* Si(100)-(2×1) slab with one OH at the same end of every dimer in a row and one H at the opposite end, Cl atom (in Cl2P; bonded to P; one of 2 alike) of reacted PCl3 (split into Cl2P (on Si) and Cl (on Si)), at a coverage of 0.85/nm²: r2SCAN on r2SCAN+rVV10 geometries (remark: the surface is metastable, as it has a lower form; other products may be lower) atoms-in-molecules (AIM) charge on Cl in the ground state -0.54 e, final-state Bader charge of Cl, including the core-hole charge 0.08 e, adsorbate's uptake of Bader electrons in response to core ionisation (overstates the charge transfer) 0.32, spread of the Cl 2p3/2 initial-state shifts across like atoms (highest minus lowest) 0.07 eV
* hydroxylated hexagonal La₂O₃(0001) with a surface OH concentration of 10.0 × 10¹⁴ cm⁻², Cl atom (in CH3AlCl; bonded to Al, and to La of the surface; accepting 2 H bonds from O) of the adsorbed product of the step O-H* + AlMe2Cl → O-AlMeCl* + CH4, at a coverage of 0.83/nm²: r2SCAN on r2SCAN+rVV10 geometries (remark: one of several forms of this termination; the surface is metastable, as it has a lower form; the product may have lower forms) atoms-in-molecules (AIM) charge on Cl in the ground state -0.84 e
* bare Rh(111), Cl atom (in Cl3MoO; bonded to Mo, and to Rh of the surface; one of 2 alike) of the adsorbed product of the step MoOCl4 → MoOCl3* + Cl*, coverage 1.01 per nm²: r2SCAN on r2SCAN+rVV10 geometries (remark: the product may have lower forms) atoms-in-molecules (AIM) charge on Cl in the ground state -0.51 e, final-state Bader charge of Cl, including the core-hole charge -0.01 e, adsorbate's uptake of Bader electrons in response to core ionisation (overstates the charge transfer) 0.72, spread of the Cl 2p3/2 initial-state shifts across like atoms (highest minus lowest) 0.16 eV
* pristine (001) facet of m-HfO₂, Cl atom (bonded to Si, and to 2 Hf of the surface; one of 2 alike) of intact adsorbed SiCl4, at a coverage of 0.95/nm²: r2SCAN on r2SCAN+rVV10 geometries (remark: the surface is metastable, as it has a lower form; at best metastable, as a reacted form is lower) atoms-in-molecules (AIM) charge on Cl in the ground state -0.71 e, final-state Bader charge of Cl, including the core-hole charge -0.02 e, adsorbate's uptake of Bader electrons in response to core ionisation (overstates the charge transfer) 0.22, spread of the Cl 2p3/2 initial-state shifts across like atoms (highest minus lowest) 0.26 eV
* pristine Si₀.₅Ge₀.₅(100) with buckled dimers in a p(2×2) arrangement, Cl atom (bonded to Ge of the surface) of reacted ClF3 (split into Cl (on Ge) and 3 × F (on Si)), at a coverage of 0.82/nm²: r2SCAN on r2SCAN+rVV10 geometries (remark: one random arrangement of the alloy; other products may be lower) atoms-in-molecules (AIM) charge on Cl in the ground state -0.53 e, final-state Bader charge of Cl, including the core-hole charge 0.10 e, adsorbate's uptake of Bader electrons in response to core ionisation (overstates the charge transfer) 0.36
* bare a-Al₂O₃, Cl atom (bonded to Al of the surface) of reacted SiMe3Cl (split into C3H9Si (on O) and Cl (on Al)), at a coverage of 0.90/nm²: r2SCAN on r2SCAN+rVV10 geometries (remark: one small patch, and a learned potential made the glass; other products may be lower) atoms-in-molecules (AIM) charge on Cl in the ground state -0.82 e, final-state Bader charge of Cl, including the core-hole charge 0.01 e, adsorbate's uptake of Bader electrons in response to core ionisation (overstates the charge transfer) 0.12
* Cu(110) (clean surface), Cl atom (in ClMoO2; bonded to Mo, and to Cu of the surface) of the adsorbed product of the step MoO2Cl2 → MoO2Cl* + Cl*, at a coverage of 0.93/nm²: r2SCAN on r2SCAN+rVV10 geometries (remark: not fully relaxed in its magnetic state; the product may have lower forms) atoms-in-molecules (AIM) charge on Cl in the ground state -0.54 e, final-state Bader charge of Cl, including the core-hole charge -0.02 e, adsorbate's uptake of Bader electrons in response to core ionisation (overstates the charge transfer) 0.69
* bare θ-TaN(0001), ending in Ta, Cl atom (bonded to 3 Ta of the surface; one of 3 alike) of reacted MoCl5 (split into Cl2Mo (on Ta) and 3 × Cl (on Ta)), at a coverage of 1.12/nm²: r2SCAN on r2SCAN+rVV10 geometries (remark: the surface is metastable, as it has a lower form; other products may be lower) atoms-in-molecules (AIM) charge on Cl in the ground state -0.66 e, final-state Bader charge of Cl, including the core-hole charge -0.13 e, adsorbate's uptake of Bader electrons in response to core ionisation (overstates the charge transfer) 0.54, spread of the Cl 2p3/2 initial-state shifts across like atoms (highest minus lowest) 0.16 eV
* α-cristobalite SiO₂(101) with 4.9 Q³ silanols/nm², Cl atom (in C6H18ClSb2Si2; bonded to Sb) of the adsorbed product of the step O-SbCl2* + Sb(SiMe3)3 → O-SbCl(Sb(SiMe3)2)* + SiMe3Cl (earlier: SbCl3 binds at O-H and loses Cl as HCl), at a coverage of 0.61/nm²: r2SCAN on r2SCAN+rVV10 geometries (remark: the product may have lower forms) atoms-in-molecules (AIM) charge on Cl in the ground state -0.62 e
* TiN(111) with a full NH adlayer extending the nitrogen sublattice, Cl atom (bonded to Al; accepting 2 H bonds from N) of intact adsorbed AlMe2Cl, at a coverage of 1.08/nm²: r2SCAN on r2SCAN+rVV10 geometries (remark: an idealized termination; a bond of the surface opens; the hole is probably overscreened in this small cell) final-state Bader charge of Cl, including the core-hole charge -0.04 e, adsorbate's uptake of Bader electrons in response to core ionisation (overstates the charge transfer) 0.23
* non-crystalline Si₂N₂O with 1.7 NH₂, 3.4 OH and 3.4 NH terminations per nm², Cl atom (bonded to Al; accepting an H bond from N; one of 3 alike) of intact adsorbed AlCl3, at a coverage of 0.85/nm²: r2SCAN on r2SCAN+rVV10 geometries (remark: one small patch, and a learned potential made the glass; the surface is metastable, as it has a lower form; a bond of the surface opens) atoms-in-molecules (AIM) charge on Cl in the ground state -0.81 e, final-state Bader charge of Cl, including the core-hole charge 0.03 e, adsorbate's uptake of Bader electrons in response to core ionisation (overstates the charge transfer) 0.09, spread of the Cl 2p3/2 initial-state shifts across like atoms (highest minus lowest) 0.33 eV
* Ta(110) (clean surface), Cl atom (bonded to Si, and to 3 Ta of the surface) of intact adsorbed SiMe3Cl, at a coverage of 0.81/nm²: r2SCAN on r2SCAN+rVV10 geometries (remark: at best metastable, as a reacted form is lower) atoms-in-molecules (AIM) charge on Cl in the ground state -0.90 e, final-state Bader charge of Cl, including the core-hole charge -0.36 e, adsorbate's uptake of Bader electrons in response to core ionisation (overstates the charge transfer) 0.51
* Al₃Ni₂ in P3̄m1, V_Ni–Cl complex, chlorine with 4 Al in its first coordination shell: DFT (r2SCAN) Cl Bader charge -1.17 e, Cl Bader volume 21.1 Å^3
* bare NiAl(110), Cl atom (bonded to W) of intact adsorbed WCl6, coverage 1.08 per nm²: r2SCAN on r2SCAN+rVV10 geometries (remark: partly dissociated, with a bond stretched by over 18%; may be in another magnetic state; at best metastable, as a reacted form is lower) atoms-in-molecules (AIM) charge on Cl in the ground state -0.49 e
* AlN(0001), with three F for every four top Al atoms, Cl atom (bonded to H, and to Al of the surface; donating an H bond to F) of intact adsorbed HCl, coverage 1.00 per nm²: r2SCAN on r2SCAN+rVV10 geometries (remark: the slab has an unscreened polarization field; at best metastable, as a reacted form is lower; a bond of the surface opens) atoms-in-molecules (AIM) charge on Cl in the ground state -0.55 e, final-state Bader charge of Cl, including the core-hole charge 0.12 e, adsorbate's uptake of Bader electrons in response to core ionisation (overstates the charge transfer) 0.22
* AlCTi₂ in P6₃/mmc, chlorine hopping between interstitial positions, transition state (highest barrier) for (001) in-plane diffusion, Cl surrounded by 3 Al, 3 Ti, 1 C, host Al off its lattice positions: DFT (r2SCAN) Cl Bader charge -1.26 e, Cl Bader volume 20.0 Å^3
* Ru(0001)-(2×2) with 0.25 ML of O in hcp sites, Cl atom (bonded to S; one of 2 alike) of intact adsorbed SOCl2, at a coverage of 0.99/nm²: r2SCAN on r2SCAN+rVV10 geometries (remark: at best metastable, as a reacted form is lower) atoms-in-molecules (AIM) charge on Cl in the ground state -0.24 e, final-state Bader charge of Cl, including the core-hole charge 0.10 e, adsorbate's uptake of Bader electrons in response to core ionisation (overstates the charge transfer) 0.90, spread of the Cl 2p3/2 initial-state shifts across like atoms (highest minus lowest) 0.23 eV
* hydroxyl-covered monoclinic ZrO₂(1̄11) with a bridging OH density of 4.5 × 10¹⁴ cm⁻², Cl atom (bonded to Zr of the surface; accepting an H bond from O) of intact adsorbed Si(nPr)Cl3, at a coverage of 0.75/nm²: r2SCAN on r2SCAN+rVV10 geometries (remark: partly dissociated, with a bond stretched by over 18%; at best metastable, as a reacted form is lower; a bond of the surface opens) atoms-in-molecules (AIM) charge on Cl in the ground state -0.74 e, final-state Bader charge of Cl, including the core-hole charge -0.02 e, adsorbate's uptake of Bader electrons in response to core ionisation (overstates the charge transfer) 0.20
* adsorbate-free β-Ga₂O₃(010), Cl atom (bonded to 2 Ga of the surface; one of 2 alike) of reacted SiCl4 (split into Cl2Si (on O) and 2 × Cl (on Ga)), at a coverage of 0.73/nm²: r2SCAN on r2SCAN+rVV10 geometries (remark: the surface is metastable, as it has a lower form; other products may be lower) atoms-in-molecules (AIM) charge on Cl in the ground state -0.54 e, final-state Bader charge of Cl, including the core-hole charge 0.09 e, adsorbate's uptake of Bader electrons in response to core ionisation (overstates the charge transfer) 0.33
* bare Al(111), Cl atom (bonded to Si; one of 4 alike) of intact adsorbed Si2Cl6, coverage 0.91 per nm²: r2SCAN on r2SCAN+rVV10 geometries (remark: partly dissociated, with a bond stretched by over 18%; at best metastable, as a reacted form is lower; a charge-transfer final state, so the main line may lie higher) final-state Bader charge of Cl, including the core-hole charge -0.06 e, adsorbate's uptake of Bader electrons in response to core ionisation (overstates the charge transfer) 0.60